With HSE06 (relaxed in HSE06), we obtain for interstitial fluorine in low-density amorphous InGaZnO₄ (5.53 g/cm³) (site mean) (remark: a learned potential made the glass; not checked against measurements; a lower hop is often missed; one hop doesn't show how mobile it is) a lowest barrier to a single site-to-site hop of F, q = -1 of 1.15 eV. With HSE06, we obtain for interstitial H in amorphous In-Sn-Zn oxide (In:Sn:Zn = 3:1:2) (mean over 4 sites with 2 In + 1 Zn around the hydroxyl's O) (remark: a learned potential made the glass; not checked against measurements) a smallest single-jump barrier for the proton to move to another O, charge +1 of 0.59 eV.